Calculated properties

InAl3As4 in I4/mmm, silicon atom occupying an aluminum lattice site (site 2 of 2), site fraction 1/12 by PBEsol => substitution energy 0.59 eV
SnGe in Pmma, In substituting for Sn, 12.5% In by PBEsol => density of states within about 0.4 eV of the Fermi level 0.191 states/eV per atom